## tetragonal Ba₂Ca₂SbBiS(100) (I4mm), thickness t = 10.4 Å
DFT-HSE06 results
IP: 3.11 eV

## hexagonal Sc₂N(112̄0) (P6₃mc), thickness t = 8.0 Å
DFT-PBEsol results
workfunction: 3.05 eV

## rhombohedral Sr₂LuBiO₆ (R3̄), Sn-for-Bi substitution, site fraction 1/4
DFT-PBEsol results
remark: doubtful
ΔE_sub: -0.86 eV

## trigonal Ag₅Pb₂O₆ (P3̄1m)
revTPSS results
near-Fermi-level density of states (DOS, window half-width ≈ 0.4 eV): 0.108 states/eV per atom